[PBEsol] VI3, sheet: electron affinity = 5.14 eV
[PBEsol] Sb4S3Se3, free-standing 2D crystal, +4% biaxial strain in its plane (remark: doubtful): electron affinity = 4.99 eV
[r²SCAN] SbTeCl, free-standing 2D crystal (remark: doubtful): electron affinity = 3.91 eV
[PBEsol] magnesium chloride, free-standing 2D crystal: electron affinity = 2.17 eV
[LDA] NbSe2Cl2, free-standing 2D crystal, +2% uniaxial strain in its plane, at right angles to a shortest lattice vector, other dimensions held: electron affinity = 4.39 eV
[HSE06@PBE] bismuth oxychloride, free-standing 2D crystal: electron affinity = 4.41 eV
[rev-vdW-DF2] Ge2SeTe, free-standing 2D crystal: electron affinity = 3.86 eV
[r²SCAN] Ge2S3Se, free-standing 2D crystal: electron affinity = 5.74 eV
[LDA] Cd2SSe, free-standing 2D crystal (remark: doubtful): electron affinity = 4.88 eV
[r²SCAN] PtO2, sheet: electron affinity = 5.31 eV
[HSE06] ScSb3Se4Te2, free-standing 2D crystal, +1% uniaxial strain in its plane, at right angles to a shortest lattice vector (remark: doubtful): electron affinity = 4.66 eV
[HSEsol] BiSbTe3, free-standing 2D crystal: electron affinity = 4.31 eV